Computed values

r2SCAN+rVV10 run on clean (101)-oriented anatase-type TiO2 surface, surface O atom (bonded to 2 Ti, and to Si of the adsorbate; 0.2 Å above the adsorbate-free surface's top heavy atom) beside reacted SiH2I2 (split into H2ISi (on O and Ti) and I (on Ti)), surface coverage 0.86 nm⁻² (remark: other products may be lower) finished: distance from O to its nearest bonded Ti neighbour = 2.03 Å, longest O–Ti bond length = 2.12 Å, surface–adsorbate O–Si bond length = 1.63 Å